Computed values

Task: estimate the HSE06 ΔSCF on r²SCAN+rVV10 geometries result for a surface Al atom (bonded to 3 N and F; 1.8 Å below the adsorbate-free surface's top heavy atom; one of 2 alike) beside intact adsorbed H2S on AlN(0001), with three F for every four top Al atoms (coverage 1.00 per nm²) (remark: its lab check passed, but had no case like this; the slab has an unscreened polarization field; the slab's own field lowers the top's lines by roughly 0.55 eV against the substrate's; a bond of the surface opens).
Answer: Al 2p3/2 chemical shift referenced to the substrate's own Al 2p3/2 line 0.93 eV